Calculated properties

WC gives the chalcopyrite copper gallium telluride(110) surface (I-42d) (d_slab = 4.2 Å) (remark: doubtful: it includes the strain energy of another functional's geometry) an E_surf of 0.38 J m⁻². PBE gives the (010) surface of LiPbOI (C2/m) (6.1 Å film) an E_surf of 0.19 J m⁻². PBE predicts that the (001) surface of FeSi-type RuSi (P213) (9.5 Å film) has an E_surf of 2.11 J m⁻². PET-OMat-S+D3(BJ) (machine-learned potential) gives the (100) face of zirconia (ZrO2) (P42/nmc) (d_slab = 10.7 Å) an E_surf of 1.42 J m⁻². As measured, ZrO2 (tetragonal, P42/nmc) has a mean surface energy of 0.9 J/m² (nanostructure, surface enthalpy, nanocrystalline samples, area from XRD crystallite size, oxide melt solution calorimetry). PBE gives the TiTaRe2(110) surface (Fm-3m) (d_slab = 6.7 Å) an E_surf of 3.11 J m⁻². rev-vdW-DF2 gives the (010) surface of W2MoGe3Si3 (Cm) (9.3 Å film) (remark: doubtful: it includes the strain energy of another functional's geometry) an E_surf of 2.20 J m⁻². r²SCAN gives the Y2Ni2BiSb(11-20) surface (R3m) (d_slab = 4.5 Å) (remark: doubtful: it includes the strain energy of another functional's geometry) an E_surf of 1.19 J m⁻². LDA predicts that the (11-20) surface of TiP (P63/mmc) (6.9 Å film) (remark: doubtful: it includes the strain energy of another functional's geometry) has an E_surf of 2.07 J m⁻². r²SCAN gives the B33 ZrNi(010) surface (d_slab = 14.8 Å) an E_surf of 1.65 J m⁻². r²SCAN predicts that the (11-20) surface of HfSiC2 (R3m) (8.2 Å film) has an E_surf of 1.64 J m⁻². PET-OMat-S (machine-learned potential) gives the wurtzite indium arsenide(11-20) surface (d_slab = 6.4 Å) an E_surf of 0.42 J m⁻². In the lab, InAs (F-43m) shows a surface energy of 0.43 J/m² (single crystal, (110) face, indentation). PET-OMat-S (machine-learned potential) predicts that the TiSiGe(110) surface (F222) (d_slab = 8.5 Å) has an E_surf of 1.81 J m⁻².